Within PBEsol ΔSCF on r²SCAN+rVV10 geometries, a surface Si atom (bonded to 3 Si, and to C of the adsorbate; 1.9 Å below the adsorbate-free surface's top heavy atom) beside reacted InMe3 (split into C2H6ClIn (with Cl from the slab, with no bond to the surface) and CH3 (on Si)) on (2×1)-reconstructed Si(100) surface with each dimer atom capped by one Cl (surface coverage 0.85 nm⁻²) (remark: its lab check passed, but had no case like this; other products may be lower) is found to have a core-level Si 2p3/2 binding energy (from the vacuum level of the adsorbate-free surface, calibrated to one measured line) of 105.17 eV and a core-level Si 2p3/2 binding-energy shift (relative to the substrate's own line) of 0.17 eV.

Within PBEsol ΔSCF on r²SCAN+rVV10 geometries, a surface Si atom (bonded to 4 O, and to N of the adsorbate; 1.4 Å below the adsorbate-free surface's top heavy atom) beside intact adsorbed SiMe3(NEt2) on dried amorphous SiO2, with strained, exposed Si and 1.4 free OH per nm² (coverage 0.69 per nm²) (remark: its lab check passed, but had no case like this; one small patch, and a learned potential made the glass; the surface is metastable, as it has a lower form) is found to have a core-level Si 2p3/2 binding energy (from the vacuum level of the adsorbate-free surface, calibrated to one measured line) of 108.84 eV and a core-level Si 2p3/2 binding-energy shift (relative to the substrate's own line) of 0.27 eV.

Within r²SCAN ΔSCF on r²SCAN+rVV10 geometries, a Si atom (in I2Si; bonded to 2 I, and to 2 Si of the surface) of reacted SiI4 (split into I2Si (on Ni and Si) and 2 × I (on Ni and Si)) on pristine (010) facet of Pnma NiSi (smallest lattice constant b) (surface coverage 0.89 nm⁻²) (remark: its lab check passed, but had no case like this; the thin slab distorts; the surface is metastable, as it has a lower form; other products may be lower) is found to have a core-level Si 2p3/2 binding energy (from the Fermi level, calibrated to one measured line) of 100.15 eV, a core-level Si 2p3/2 binding-energy shift (relative to the substrate's own line) of 0.58 eV, an initial-state part of the Si 2p3/2 shift (relative to the substrate's own line) of 0.59 eV and a final-state (screening) part of the Si 2p3/2 shift (relative to the substrate's own line) of -0.01 eV.

A Si atom (in SiH3; bonded to 3 H, and to Co and Si of the surface) of reacted Si2H6 (split into SiH3 (on Co) and SiH3 (on Co and Si)) on clean CoSi2(111) surface with Si–Co–Si trilayer termination (surface coverage 0.91 nm⁻²) was studied in RPBE ΔSCF on r²SCAN+rVV10 geometries (remark: its lab check passed, but had no case like this; other products may be lower), where its core-level Si 2p3/2 binding energy (from the Fermi level, calibrated to one measured line) equals 99.93 eV and its core-level Si 2p3/2 binding-energy shift (relative to the substrate's own line) equals 0.44 eV.